Calculated properties

formula	case	functional	lowest zone-center optical phonon frequency (negative if imaginary) [1/cm]
CrOCl	sheet	MACE-MPA-0 (machine-learned potential)	86.11